Computed values

## AlB4As5 (R3m)
PET-MAD-S 1.6 (machine-learned potential) results
shear modulus (VRH average): 87.70 GPa
Hill Young's modulus E_H: 207.4 GPa
elastic tensor component C11: 223.8 GPa
elastic tensor component C12: 38.25 GPa
elastic tensor component C13: 45.21 GPa
elastic tensor component C33: 281.8 GPa

## Sn3Hg5Se8 (R-3m, rhombohedral)
PBEsol results
remark: without LO-TO splitting
top zone-centre optical mode: 155 cm-1

## NiRh2Ti (P4/mmm, tetragonal)
HSE06 results
calculated band gap: 0.00 eV

## VTiGe (P4/nmm, tetragonal)
MS0 results
volume: 14.8 Å3/atom

## baria (P6_3/mmc, hexagonal)
PBEsol results
softest optical mode frequency at q = 0 (negative if unstable): 76.17 cm-1

## Lu4Ba3O9 (R3, rhombohedral), -2.4% biaxial strain parallel to (10-10)
PBEsol results
softest optical mode frequency at q = 0 (negative if unstable): 41.07 cm-1
average ε_∞: 4.461
n_avg (long-wavelength limit, mean over directions): 2.112

## GeSi5 (P3m1, trigonal), under 0.5 GPa
PBEsol results
remark: without LO-TO splitting
top zone-centre optical mode: 501 cm-1

## Cd2GeTe4 (I-4, tetragonal)
PBEsol results
directional harmonic mean hole mass ⟨1/m_h*⟩⁻¹: 0.139 m_0
shear modulus (VRH average): 15.72 GPa
Hill Young's modulus E_H: 40.33 GPa
elastic tensor component C11: 48.21 GPa
elastic tensor component C12: 29.96 GPa

## ScCuSn (P63mc)
PBEsol results
volume: 18.5 Å3/atom

## Al2ZnCr (I-4m2, tetragonal)
HISS results
calculated band gap: 0.00 eV

## Zn3AuCu2La3Mg3 (Imm2, orthorhombic)
BEEF-vdW results
mean density of states in a window of roughly ±0.4 eV centred on E_F: 0.608 states/eV per atom
mixing energy relative to MgLaCuZn and MgLaAuZn in the F-43m structure: 1.715 meV atom⁻¹

## ordered Hf0.5Zr0.5O2 (I-4m2, tetragonal)
MS-B86bl results
calculated band gap: 4.38 eV

## Sn3PbTe3Se (Amm2, orthorhombic)
HSE06 results
formation energy: -0.34 eV/atom

## AgCuAl2Te4 (I-4), +1% biaxial strain in the (100) plane
PBEsol results
remark: doubtful
static ε_r: 11.5

## Al3PAs2 (P3m1, trigonal)
LDA results
formation energy: -0.53 eV/atom

## AgPtW (P4/nmm, tetragonal)
PET-OMat-S (machine-learned potential) results
volume: 16.3 Å3/atom